{"formula": "Zr6In3C2As", "sg": "Cm", "xc": "r²SCAN", "calculated VBM–CBM gap [eV]": 0.00}
{"formula": "In6AlP7", "sg": "R3m", "xc": "r²SCAN", "calculated VBM–CBM gap [eV]": 1.26}
{"formula": "nickel fluoride (NiF₃)", "sg": "Pm-3m", "xc": "PBEsol+U", "lowest q = 0 optical phonon frequency ν_opt (minus sign if imaginary) [cm-1]": 105.2}
{"formula": "CuAlTe2", "sg": "I-42d", "case": "+3% biaxial strain in the (100) plane, other dimensions held", "xc": "PBEsol", "strain energy Es [meV per atom]": 17.75, "mean in-plane stress (negative in compression) [GPa]": 3.303}
{"formula": "Zr-Pt-Co-Al compound ZrPtCoAl", "sg": "F-43m", "xc": "PET-OMat-S (machine-learned potential)", "remark": "not the ground state", "B0 [GPa]": 154}
{"formula": "MoCu4Al3", "sg": "P4/mmm", "case": "on the lattice of MoRu4Al3", "xc": "r²SCAN+rVV10", "magnetic moment [Bohr magnetons per atom]": 0.16}
{"formula": "zirconium oxide (Zr₂O)", "sg": "P-3m1", "xc": "PBEsol", "density of states N(E) averaged over approximately EF ± 0.2 eV [states/eV per atom]": 0.329, "mean carrier speed at the Fermi energy [10⁵ m/s]": 4.792}
{"formula": "LiAlGe", "sg": "F-43m", "xc": "PET-OMAD-S (machine-learned potential)", "G_VRH [GPa]": 43.98, "E_VRH [GPa]": 105.7, "elastic modulus C11 [GPa]": 110.0, "elastic modulus C12 [GPa]": 33.42, "elastic modulus C44 [GPa]": 48.25, "VRH Poisson's ratio": 0.201}